DFT results

We ran r²SCAN on Pt2ZrGa (space group P63/mmc) and found that its Im ε_inter at ħω = 0.5 eV is 29, its Im ε_inter at ħω = 0.75 eV is 13, its Im ε_inter at ħω = 1 eV is 8.7, its Im ε_inter at ħω = 1.25 eV is 18, its Im ε_inter at ħω = 1.5 eV is 15 and its Im ε_inter at ħω = 2 eV is 9.8.
When AcNbO4 (space group I41/a) is calculated with r²SCAN, the elastic tensor component C16 is -29.2 GPa.
We ran r²SCAN on SrYCuSi3 (space group Fmmm) and found that its elastic tensor component C11 is 198 GPa, its elastic tensor component C12 is 37.4 GPa, its elastic tensor component C13 is 49.0 GPa, its elastic tensor component C22 is 125 GPa, its elastic tensor component C23 is 39.5 GPa and its elastic tensor component C33 is 197 GPa.
We ran r2SCAN+rVV10 on CaNpCl6 (space group R-3) and found that its magnetic moment is 0.4 μB per atom.
When GeSi2As3 (space group C2/m) is calculated with r2SCAN+rVV10, the shear modulus G is 23.6 GPa, the elastic modulus is 57.0 GPa, the transverse contraction ratio is 0.21, the theoretical density is 4.22 g/cc, the bulk modulus −V(∂P/∂V) is 21.9 GPa and the A^U is 4.8.
We ran r²SCAN on In4GeS4 (space group Pa-3) and found that its bulk modulus B is 33 GPa.
When AuAsO4 (space group C2/c) is calculated with r²SCAN, the elastic tensor component C46 is 1.9 GPa.
We ran r²SCAN on Y6Pt2Al (space group Immm) and found that its average Bader charge of Y is 1.22 e, its average Bader charge of Pt is -2.52 e and its average Bader charge of Al is -2.26 e.
When AgBi2VO6 (space group R3) is calculated with r²SCAN, the m_e* is 2.30 m0.
We ran r2SCAN+rVV10 on Ca2CdSb2 (space group Pnma) and found that its closest Cd–Sb contact distance is 2.83 Å and its closest Ca–Sb contact distance is 3.13 Å.
When C14H10Cl2Fe2O4Si (space group C2/c) is calculated with r2SCAN+rVV10, the closest H–C contact distance is 1.08 Å, the closest C–O contact distance is 1.15 Å, the closest Fe–C contact distance is 1.73 Å and the closest Si–Cl contact distance is 2.14 Å.
When BaPd2Si4 (space group I4/mmm) is calculated with r²SCAN, the reflectivity for light of wavelength 450 nm is 46 %, the reflectivity for light of wavelength 550 nm is 61 %, the reflectivity for light of wavelength 633 nm is 66 % and the reflectivity for light of wavelength 650 nm is 66 %.
We ran r2SCAN+rVV10 on Tl2Pb3Br8 (space group C2/m) and found that its electron effective mass for density of states calculations is 0.61 m0, its N_c at 300 K is 1.2e+19 per cm³, its energy separation to the next conduction band is 0.48 eV, its effective mass of holes is 1.0 m0, its m_dh* is 1.4 m0 and its 300 K effective density of valence-band states N_V is 3.9e+19 per cm³.
When RuOBr2 (space group Immm) is calculated with r2SCAN+rVV10, the largest sphere-integrated spin magnetic moment is 0.59 μB.
When Ba3In3Sn (space group C2/m) is calculated with r²SCAN, the average QTAIM atomic volume of Ba is 33.1 Å3, the average QTAIM atomic volume of In is 42.7 Å3 and the average QTAIM atomic volume of Sn is 38.0 Å3.
We ran r²SCAN on MnPt4Zn3 (space group I4/mmm) and found that its product of resistivity and electron mean free path along the least favourable axis is 22.9 ×10⁻¹⁶ Ω m².